1. one HF molecule on freestanding N-doped porous graphene (pore of one missing six-atom ring, 6 substitutional N atoms at the rim), at the saddle point for passage through the sheet: r²SCAN+rVV10 distance between the center of mass and the sheet midplane 0.02 Å, centre-of-mass distance from the centre of the defect measured parallel to the sheet 0.13 Å, acute angle between the line from the molecule's F to its H and the sheet's normal 90 degrees, net Bader charge on the molecule -0.06 e, nearest H–N distance (H in the molecule, N in the sheet) 1.81 Å, F-H bond length in the molecule 0.947 Å
2. CO/porous h-BN (one molecule, free-standing monolayer, one six-atom ring removed, one H on each of the 6 pore-edge atoms), in its physisorption well on the way in: r²SCAN+rVV10 distance between the center of mass and the sheet midplane 2.52 Å, centre-of-mass distance from the centre of the defect measured parallel to the sheet 0.54 Å, angle between the line from the molecule's O to its C and the normal that points away from the sheet 67 degrees, net Bader charge on the molecule -0.01 e, nearest C–B distance (C in the molecule, B in the sheet) 3.44 Å, nearest O–H distance (O in the molecule, H in the sheet) 2.95 Å